## the reaction CF3C(O)CO* → CF3CO* + CO* on Ir(100)
rev-vdW-DF2 results
C-C distance in the transition state (breaking bond): 1.83 Å
magnitude of the transition state's imaginary frequency (rigid slab): 459 cm-1
net Bader charge on the adsorbate in the transition state: -0.63 e
zero-point correction to the forward barrier: -0.05 eV